Calculated properties

ωB97X-D3(BJ) run on intermediate of the gas-phase ligand exchange Cu(P(CH3)3)Cp + AlCl3 → Cu(P(CH3)3)Cl + AlCpCl2, singlet spin state, old bonds retained alongside the new finished: S − ΣS(free reactants) at 298 K, 1 bar = -178.7 J/(mol K), total Hirshfeld charge of the reactant 1 fragment = 0.34 e
HSE06 run on interstitial H in the near-interface region of the Al2O3/Al0.25Ga0.75N(0001) system, in a-Al2O3, 5.1 Å from interface 1 with the Ga face (0001) of Al0.25Ga0.75N, relaxed with 1 O bond(s) at charge +1 and 2 Al bond(s) at charge -1 (remark: one site in one model; a metastable level; the H stays a proton, with its electrons on the stack's own atoms; its depth differs with its charge; this method missed its lab check; includes rebonding) finished: defect transition level above the valence band of Al0.25Ga0.75N for charge -1 → 0, without lattice relaxation after the transition = -0.09 eV, lattice relaxation energy following the vertical -1 → 0 transition = 1.59 eV, ΔQ (0/-1) = 8.0 amu^½ Å
PW6B95-D3(BJ)//ωB97X-D3(BJ) run on the product complex of the gas-phase protolysis Sc(Me-amd)Cp2 + HCl → Sc(Me-amd)CpCl + CpH, singlet; Me-amd: N,N'-dimethylacetamidinate (remark: not checked against measurements) finished: relative enthalpy ΔH at 298 K (isolated reactants taken as zero) = -53.3 kJ mol⁻¹
G0W0@ωB97X-D3(BJ)//ωB97X-D3(BJ) run on gaseous InCl2(iPr-amd), name: dichloro(N,N'-diisopropylacetamidinato)indium (remark: not checked against measurements) finished: ionization energy of occupied level 8, counted from the highest, degenerate levels grouped = 13.2 eV, ionization energy of occupied level 9, counted from the highest, degenerate levels grouped = 13.3 eV, ionization energy of occupied level 10, counted from the highest, degenerate levels grouped = 14.0 eV, ionization energy of occupied level 11, counted from the highest, degenerate levels grouped = 14.0 eV, ionization energy of occupied level 12, counted from the highest, degenerate levels grouped = 14.6 eV, ionization energy of occupied level 13, counted from the highest, degenerate levels grouped = 15.2 eV
r2SCAN+rVV10 run on bare Rh(111), surface Rh atom (bonded to 9 Rh, and to Cl and W of the adsorbate; 0.2 Å above the adsorbate-free surface's top heavy atom) beside intact adsorbed WOCl4, coverage 1.01 per nm² (remark: partly dissociated, with a bond stretched by over 18%; at best metastable, as a reacted form is lower) finished: length of the shortest rhodium–rhodium bond = 2.68 Å, maximum Rh–Rh bond length = 2.81 Å, Rh–Cl bond length to the adsorbate = 2.39 Å, Rh–W bond length to the adsorbate = 2.75 Å
G0W0@ωB97X-D3(BJ)//ωB97X-D3(BJ) run on gaseous W(CO)4(NCMe), name: (acetonitrile)tetracarbonyltungsten (remark: not checked against measurements) finished: ionization energy of occupied level 1, counted from the highest, degenerate levels grouped = 7.7 eV, ionization energy of occupied level 2, counted from the highest, degenerate levels grouped = 8.2 eV, ionization energy of occupied level 3, counted from the highest, degenerate levels grouped = 8.7 eV, ionization energy of occupied level 4, counted from the highest, degenerate levels grouped = 12.5 eV, ionization energy of occupied level 5, counted from the highest, degenerate levels grouped = 12.7 eV, ionization energy of occupied level 6, counted from the highest, degenerate levels grouped = 13.8 eV
r2SCAN+rVV10 on rescaled rev-vdW-DF2 geometries run on Ir_Ni in the outermost plane of the ferromagnetic Ni(111) surface (remark: the same calculation in rev-vdW-DF2 missed its lab check on pure metals) finished: energy to replace one nickel atom with iridium, using solid iridium and ferromagnetic solid nickel as reservoirs = 0.01 eV, segregation energy relative to the equivalent site 4.0 Å below the surface (negative if this site is favored) = -0.06 eV
HSE06-D3(BJ)//r2SCAN+rVV10 run on β-Si3N4(0001) slab with 6.0 NH2 and 6.0 NH surface sites per nm², reaction N-AlMe(OiPr)* + N2H4 → N-Al(OiPr)(NHNH2)* + CH4 (co-reactant's ligand exchange; following N-H* + AlMe2(OiPr) → N-AlMe(OiPr)* + CH4; the grafted Al is bonded to one N and two NH2 of the surface), in-plane supercell area of 1.50 nm² (remark: not checked against measurements) finished: energy change on reactant adsorption (adsorbed minus separated) = -0.51 eV, ΔE_rxn (separated reactants → separated products) = -1.01 eV, E(adsorbed products before desorption) − E(separated reactants) = -1.18 eV, energy cost of releasing the product molecule from the surface into the gas phase = 0.17 eV
ωB97X-D3(BJ) run on the transition state of the gas-phase protolysis VCl4 + CH3OH → V(CH3O)Cl3 + HCl, doublet path finished: r_H–Cl (forming bond) = 1.50 Å, Mayer bond order of the forming H-Cl bond = 0.58
rev-vdW-DF2 run on clean Mo(110) surface, band of the bend of SiH bonded to three Mo (the higher in wavenumber of 2 such; 2 modes per cell) at the reacting site after the step Si2H6 → SiH3* + SiH3*, in-plane cell area of 1.1 nm² (remark: such values missed their lab check in r2SCAN+rVV10; the product may have lower forms) finished: intensity-weighted mean harmonic frequency = 609 cm^-1
r2SCAN+rVV10 run on Ta(NMe2)5 adsorbed on fluorinated wurtzite ZnO(10-10), with 11.9 F per nm², undissociated, 0.50 molecules/nm² (remark: the gap nearly closes, so it's sensitive to the cell and method; the surface is metastable, as it has a lower form; a bond of the surface opens) finished: adsorbate charge state from Bader charge analysis (net charge, electron gain negative) = 0.37 e, adsorption-induced change in vacuum level, ΔE_vac = -1.36 eV
HSE06 run on monoclinic HfO2 (space group P2_1/c), titanium-barium pair (Ti_Hf–Ba_Hf), lowest formation energy configuration for each q (remark: not checked against measurements) finished: formation energy relative to the unstrained crystal at -1.5% hydrostatic volume strain, charge -2, Fermi energy at the valence band edge = 348 meV, formation energy relative to the unstrained crystal at +1.5% hydrostatic volume strain, charge -2, Fermi energy at the valence band edge = -326 meV, formation energy at -2% (001) biaxial strain relative to the unstrained crystal, charge state -2, Fermi level at the valence band maximum = 590 meV, formation energy at +2% (001) biaxial strain relative to the unstrained crystal, charge state -2, Fermi level at the valence band maximum = -551 meV, ΔE^f (q = -2, EF = Ev, σ ∥ [100], ε = -1%) = 167 meV, ΔE^f (q = -2, EF = Ev, σ ∥ [100], ε = +1%) = -176 meV
rev-vdW-DF2//r2SCAN+rVV10 run on Si2N2O (amorphous, surface groups per nm²: 1.7 NH2, 3.4 OH, 3.4 NH), etch step (*N)(*O)2SiF + H2O(g) → (*N)(*O)SiF(OH) + *OH (H2O breaking the Si-O back bond), Si centre, starting bond lengths Si–F 1.59 Å, Si–O 1.62 Å, Si–O 1.62 Å, Si–N 1.70 Å, 1.62 Å bond cleaved, surface area per cell 1.18 nm² (remark: not checked against measurements; its edge-sharing tetrahedra may be unusually reactive; one patch of a glass that a learned potential made; one site of one small amorphous model; the surface is metastable, as it has a lower form) finished: energy change on forming the product from the separated reactants = -0.15 eV
r2SCAN ΔSCF run on amorphous indium-gallium oxide (1:1 In:Ga), In atom (with a share of the trapped electrons; neighbours O at 2.17, 2.18, 2.19 and 2.30 Å; nearest metal In at 2.87 Å; 2.07 Å from the defect) at an O vacancy holding one H (charge -1; as H on metal; the missing O was bonded to 4 In; nearest metals In at 2.0 Å, In at 2.1 Å, In at 2.3 Å, In at 2.4 Å and In at 3.8 Å) (remark: not checked against measurements; a learned potential made the glass; it may ionize in a larger cell; metals trap two of the electrons, and in HSE06 such forms are almost never as stable as charge +1; without the cell's charged background, about 0.2 eV higher per unit of positive charge) finished: EB(In 3d) − ⟨EB(In 3d, defect-free film)⟩ = -0.53 eV
r2SCAN+rVV10 run on a free-standing (001) film of 4 cation layers cut from tetragonal (P42/nmc) Hf0.5Zr0.5O2, indexed on a 3.6 × 3.6 × 5.2 Å cell, Hf and Zr in alternate planes, with 2 × (O replaced by 2 F) on each face per 26 Å² cell (remark: not checked against measurements; the film left that phase as it relaxed, and what it became depends on the search) finished: ⟨M–O⟩ bond length of 3-coordinated surface O atoms = 2.09 Å, mean Bader charge of 3-coordinate oxygen at the surface = -1.32 e
HSE06 run on monoclinic ZrO2, substitutional selenium on the oxygen site (Se_O), charge -1, spin 1/2, on the O site with 3 Zr at a mean 2.09 Å, about C1 symmetry, nucleus: Zr with 7 O at 2.06 to 2.31 Å, 5.59 Å from the atom with the most spin (remark: hardly checked against measurements for such a metal; much of the isotropic part may be the PAW potential's error; the isotropic part is numerically unsure by about 3 MHz; the orbital term is left out, and may be large; the isotropic part lacks core polarization) finished: a_iso(⁹¹Zr) = -4.67 MHz
DD-RSH-CAM run on YAG (Y3Al5O12), substitutional barium on the aluminum site (Ba_Al), Wyckoff 24d, CN = 4 (O), d_avg = 1.77 Å (remark: this charge state isn't settled) finished: dNN(Ba–O) at q = +3 = 2.33 Å, Ba off-site displacement, q = +3 = 0.60 Å, dNN(Ba–O) at q = +1 = 2.35 Å, Ba off-site displacement, q = +1 = 0.67 Å, dNN(Ba–O) at q = -1 = 2.30 Å, Ba off-site displacement, q = -1 = 0.01 Å
rev-vdW-DF2 on r2SCAN+rVV10 geometries run on amorphous phase of HfAl2O5, one H2 molecule (remark: not checked against measurements; a learned potential made the glass; for the intact gas, which may also react with the glass; may be too low, as a cell with no path isn't counted; in some cells one of the path's saddles is unconfirmed, so the barrier may be too low) finished: median Ea for permeation (highest transition state on the easiest route through the glass vs. the free gas, n = 4 cells) = 1.77 eV, overall diffusion barrier along the optimal minimum-energy path (MEP) through the glass, referenced to the lowest-energy site (4-cell median) = 1.46 eV
RPBE run on diffusion of the pair of substitutional Ru and a vacancy on Cu sites along the (211) twin boundary in θ-CuAl2 (remark: not checked against measurements) finished: E_seg relative to the same defect in bulk CuAl2 (negative = bound) = -0.59 eV
rev-vdW-DF2 run on gaseous Hf(C8H13O3)2(OiPr)2 (C8H13O3 has SMILES CC([O-])=CC(=O)OC(C)(C)C), from the crystal with space group C2/c, Z = 2 per primitive cell finished: lowest harmonic frequency = 14 cm^-1
r2SCAN ΔSCF on r2SCAN+rVV10 geometries run on clean NiSi(010) slab (Miller indices referred to the Pnma cell with b shortest), surface Si atom (bonded to 4 Ni and Si, and to Cl of the adsorbate; level with the adsorbate-free surface's top heavy atom) beside intact adsorbed GeCl4, adsorbed at a surface density of 0.89 × 10¹⁴ per cm² (remark: its lab check passed, but had no case like this; the thin slab distorts; the surface is metastable, as it has a lower form; partly dissociated, with a bond stretched by over 18%; at best metastable, as a reacted form is lower) finished: Si 2p3/2 core-level binding energy (CLBE, Fermi-level reference, aligned to one measured peak) = 99.97 eV, Si 2p3/2 core-level shift with respect to the substrate line = 0.41 eV, initial-state contribution to the substrate-referenced silicon 2p3/2 binding-energy shift = 0.34 eV, final-state contribution to the Si 2p3/2 core-level shift relative to the substrate peak = 0.07 eV
r2SCAN+rVV10 run on amorphous phase of La2O3, reaction La-O + H2 → La-H + H-O of one molecule with one La-O bond, representative scissile bond of 2.41 Å, attacked La center 7-fold coordinated by O, departing O 3-fold by La, angled 104° and 122° from that bond (remark: barely checked against measurements; a learned potential made the glass; other bonds change too; probably about 0.2 eV too low, to judge by coupled cluster on molecules; the search is unsure in glasses with a metal; the attacked bond doesn't fully break; the product is barely a minimum) finished: ΔE‡ relative to the molecule's lowest minimum beside the bond = 0.45 eV
r2SCAN+rVV10 on rev-vdW-DF2 geometries run on bare rutile SnO2(110), ordered monolayer of the alcohol C8H18O (R-OH → RO* + H*, R = octyl, H* on a surface anion) (remark: not checked against measurements; sensitive to the slab's thickness; a small difference, which magnifies errors; at one density or more, protons moved, so the layer isn't quite the equation's product) finished: energy change per molecule added on taking the packing density from 3.11 to 4.66 per nm² (negative if energy is released) = -1.3 eV
r2SCAN run on cubic Ni3Si (space group Pm-3m), added Zn atom, having replaced one Ni by kick-out, that Ni pushed off its site finished: partial charge on zinc from Bader analysis = 0.38 e, atomic magnetic moment of zinc = 0.01 μB, defect relaxation volume = 21.7 Å³, minimum Zn-Ni distance = 2.47 Å, minimum Zn-Si distance = 2.63 Å
PBEsol run on Al3Ti (space group I4/mmm), randomly placed Ti atoms on Al sites, D022 structure, 12.0 per 100 lattice sites, or 16% of the Al sites, begun with parallel moments (remark: from only two cells; relaxed without spin) finished: typical Ti–Ti nearest-neighbor distance = 2.80 Å, typical interatomic distance from titanium to the closest aluminum atom = 2.72 Å, typical Al–Al nearest-neighbor distance = 2.74 Å
BEEF-vdW on rev-vdW-DF2 geometries run on bare Al(111) surface, ordered monolayer of the carboxylic acid C3H6O2 (R-COOH → RCOO* + ½ H2, R = ethyl), 3.63 × 10¹⁴ molecules/cm², 1 per cell (remark: this kind of calculation missed its lab check; such changes were mostly too negative; a thicker slab binds a little more weakly) finished: Φ_coated − Φ_uncoated = -1.51 eV
r2SCAN+rVV10 run on pristine (10-10) facet of AlN, reaction AlCl3(g) → AlCl2* + Cl* (dissociative adsorption; AlCl2 goes to the N atom and Cl to the Al atom) at two top atoms that face each other across a trough (bare Al and bare N), in-plane supercell area of 1.23 nm² (remark: so low a frequency is only rough) finished: TS imaginary frequency (lower bound) = 58 cm^-1
rev-vdW-DF2 run on CH3NC(CH3)(O)NCH3* fragmentation step giving CH3NC(CH3)O* + CH3N* on an Cu(111) slab finished: C-N bond length in the transition state (breaking bond) = 2.00 Å, magnitude of the imaginary vibrational wavenumber at the saddle point, slab kept rigid = 418 cm^-1, net Bader charge of the adsorbate at the transition state = -1.19 e, zero-point energy correction to the forward activation energy = -0.06 eV
LAK run on D1a WNi4 (remark: not checked against measurements) finished: resistivity–mean free path product for transport along a, constant-λ approximation = 15.7 ×10⁻¹⁶ Ω m², ρλ along the c axis at constant λ = 8.72 ×10⁻¹⁶ Ω m², product of bulk resistivity and electron mean free path, averaged over current directions, with constant mean free path = 12.4 ×10⁻¹⁶ Ω m²
r2SCAN+rVV10//rev-vdW-DF2 run on reaction Ni(CH2CHCH2)(Cp)* → Ni(CH2CHCH)(Cp)* + H* on Si-terminated NiSi2(111) precovered with 5.2 CH2CHCH2 per nm², in-plane cell area 1.15 nm² (remark: the same calculation in rev-vdW-DF2 missed its lab check on clean surfaces' barriers; the surface itself rearranges; the layer rearranges into a lower form than its reference; the layer has a lower arrangement that the search missed; counts from the reactant's rearranged layer; the top may be too high, as its layer is in a higher form than the reactant's; the search may have missed a lower arrangement of the layer) finished: Ea from the adsorbed reactant = 1.80 eV
ωB97M-V//ωB97X-D3(BJ) run on PtCl2(CO)2 + Cl2 → PtCl4(CO)2 (gas phase, oxidative addition) (remark: this method missed its lab check on activation energies; spin-contaminated) finished: ΔH‡ (298 K, singlet path, vs. separated reactants) = 210.0 kJ mol⁻¹
r2SCAN run on amorphous gallium-zinc oxide (2:1 Ga:Zn), O atom (bonded to 2 Ga and 2 Zn; 3.46 Å from the defect) at an O vacancy (charge +2; the missing O was bonded to 2 Ga and 1 Zn; nearest metals Zn at 1.7 Å, Ga at 2.2 Å, Ga at 2.6 Å, Ga at 3.1 Å and Zn at 3.1 Å) (remark: such values missed their lab check; a learned potential made the glass; includes a lasting rearrangement of the glass) finished: ¹⁷O quadrupole coupling C_Q (eQV_zz/h) = 2.10 MHz, asymmetry parameter of the nuclear quadrupole interaction = 0.02